Calculated properties

r2SCAN+rVV10 gives the band of the O-H stretch of OH bonded to Si (2 modes per cell) at the reacting site before the step O-H* + Si(nPr)Cl3 → O-Si(nPr)Cl2* + HCl on SiO2(101) (α-cristobalite, 4.9 single silanols/nm²) (in-plane cell area of 1.6 nm²) an average bond length for the stretching mode of 0.964 angstrom and an axial component of the bond's Cartesian interatomic force constant of 48.9 eV/Å².
LAK on r2SCAN geometries gives an O atom (bonded to 4 In at 2.06 to 2.18 Å) in amorphous indium gallium zinc oxide with an atomic ratio of In:Ga:Zn = 3:2:1 (defect-free, melt-quenched sample 1) (remark: such values missed their lab check; a learned potential made the glass) a ¹⁷O quadrupolar coupling constant C_Q of -1.95 MHz.
r2SCAN with HSE06 band edges gives In incorporated on the C sublattice in 4H-SiC (site 2b, first shell 4 × Si at 1.88 Å on average, in the dopant's best-case growth limit, with In at 0 eV and C at -0.59 eV versus their elemental reference phases) (remark: not converged with the cell's size; not checked against measurements) a formation energy in the +2 charge state with the Fermi level at the valence band maximum of 6.38 eV, a formation energy in the +1 charge state with the Fermi level at the valence band maximum of 7.53 eV, a formation energy in the 0 charge state with the Fermi level at the valence band maximum of 9.31 eV, a formation energy in the -1 charge state with the Fermi level at the valence band maximum of 11.54 eV and a ΔHf (EF = E_VBM + Eg/2) of 9.10 eV.
PBEsol predicts that Ir (space group Fm-3m) (under uniaxial strain perpendicular to (110), in-plane lattice parameters fixed) (remark: not checked against measurements; in r2SCAN an instability sets in before the peak) has a uniaxial-strain ideal strength σ_ideal at the first Cauchy stress maximum of 48.0 GPa and an engineering strain at the peak of the tensile stress–strain curve of 18 %.
r2SCAN+rVV10 predicts that the reaction [C5H6O2]H* + HfCp(NMe2)3 → [C5H6O2]Hf(C5H5)(NMe2)2* + HNMe2 (HfCp(NMe2)3 = (cyclopentadienyl)tris(dimethylamido)hafnium) at a full inhibitor layer of acetylacetone (enol) (bound by Hacac → C5H7O2* + ½ H2; 2.5 per nm²) on pristine Ru(0001) (A = 1.57 nm² per cell) has a TS bond length of the reacting H–N pair of 1.39 angstrom, a TS bond length of the reacting Hf–O pair of 4.17 angstrom, a TS bond length of the reacting O–H pair of 1.16 angstrom and a TS bond length of the reacting Hf–N pair of 2.16 angstrom.
transition-state theory on CCSD(T)//PBE0-D3(BJ) gives the gas-phase reaction Ir(Me-amd)(CO)2 + NH3 → Ir(NH2)(CO)2 + HMe-amd (Me-amd: N,N'-dimethylacetamidinato) (remark: not checked against measurements; the saddle lies below the separated products; the reactants first form a complex; the barrier from the reactants' complex may be much higher) a lg(k′/s⁻¹) at 200 °C and 100 Pa coreactant partial pressure, pseudo-first-order of -5.6, a lg(k′/s⁻¹) at 300 °C and 100 Pa coreactant partial pressure, pseudo-first-order of -3.0 and a lg(k′/s⁻¹) at 400 °C and 100 Pa coreactant partial pressure, pseudo-first-order of -1.2.
r2SCAN gives an H atom (neighbours In at 1.75 Å (which has 5 O); nearest O at 2.59 and 2.74 Å) at interstitial H (charge -1; as H on metal; nearest metals In at 1.7 Å, Ga at 2.7 Å, Zn at 3.0 Å, Zn at 3.3 Å and Ga at 3.5 Å) in amorphous InGaZnO4 of low density (5.24 g/cm³) (remark: such values missed their lab check, which had only other elements; a learned potential made the glass; usually not the lowest form at this charge) an electric quadrupole coupling constant C_Q of the ²H nucleus of 0.057 MHz and an asymmetry parameter of the nuclear quadrupole interaction of 0.06.
transition-state theory on rev-vdW-DF2//r2SCAN+rVV10 gives the reaction [C2H3O2]* + MoCl5 → Cl* + [C2H3O2]MoCl4* at a full inhibitor layer of acetic acid (bound by AcOH + OH* → C2H3O2* + H2O; 5.7 per nm²) on wurtzite CoO(0001) with 5.7 bridging OH per nm² (a model of native cobalt oxide) (1.40 nm² supercell, gas pressure 10 Pa) (remark: not checked against measurements; from a constrained structure, not a true saddle; its electronic state is in doubt; the adsorbed precursor is ionized, so this holds only at about one per cell; this method nearly closes the oxide's gap; with estimated vibrations) an Arrhenius activation energy of the reaction from the adsorbed state at 400 °C of 1.09 eV, a log10 of the rate constant from the adsorbed state in s⁻¹ at 400 °C of 4.1 and a log10 of the gross forward rate per site in s⁻¹ at 400 °C, not corrected for the reverse reaction of -2.5.
CCSD(T)//ωB97X-D3(BJ) gives the gas-phase dissociative electron attachment e⁻ + SiH2=NH → SiH2 + NH⁻ (parent molecule: silanimine) (remark: not checked against measurements) a thermochemical reaction threshold ΔE(0 K) of 4.32 eV.
LDA predicts that Sr-site co-doped Ruddlesden-Popper Sr3Ti2O7 (1 La + 1 Na per 2-formula-unit cell) (lowest arrangement found, stress-free, space group P1, the ideal Ruddlesden-Popper cell's axes a ≤ b) (remark: not checked against measurements; includes local shifts around the defects) has a mean Ti polar displacement ⟨ua⟩ of 0.004 angstrom, an average polar displacement of Ti along b of 0.009 angstrom and an avg. Ti polar shift ∥ c of 0.057 angstrom.
r2SCAN gives Si-doped, O-deficient polar orthorhombic Pca2_1 HfO2 with Si on 3.12% of cation sites and uncompensated vacancies on 3.12% of O sites (unstressed, one Hf31SiO62 SQS, uniform polarization inversion, SA-type oxygen displacement across the cation planes, Pbcm structure on the path) (remark: not checked against measurements) a barrier height for polarization switching of 177.8 meV per formula unit, an E_reversed − E_initial (dopants fixed in place) of 10.3 meV per formula unit and a Psp (half the switching charge along c) of 73.5 μC/cm².
r2SCAN-D4//ωB97X-D3(BJ) gives gas-phase Br⁺ formation via e⁻ + CaBr → Ca + Br⁺ + 2e⁻ (remark: not checked against measurements) a thermochemical reaction threshold ΔE(0 K) of 15.80 eV.